Computed values

Q: What does mBJ give for the neutral Sn vacancy in SnSi6 (C2/m) (42-atom supercell)?
A: The net magnetic moment of the simulation cell (spin only) is 2 Bohr magnetons and the max. atomic spin moment ms is 0.227 Bohr magnetons.